DFT results

| Compound | System | Functional | Remark | Bader charge of the reacting Sn atom at the transition state [e] | Bader charge of the reacting N atom at the transition state [e] | Bader charge of the reacting O atom at the transition state [e] | Bader charge of the reacting H atom at the transition state [e] |
|---|---|---|---|---|---|---|---|
| hydroxylated rutile SnO₂(110) with 4.7 terminal OH and 4.7 μ-OH per nm² | reaction O-Sn(NMe2)3* + H2O → O-Sn(NMe2)2(OH)* + HNMe2 (co-reactant's ligand exchange; following O-H* + Sn(NMe2)4 → O-Sn(NMe2)3* + HNMe2; the grafted Sn is bonded to one O and one OH of the surface), 1.29 nm² surface cell | r2SCAN+rVV10 | sensitive to the slab's thickness | 2.32 | -1.21 | -1.23 | 0.56 |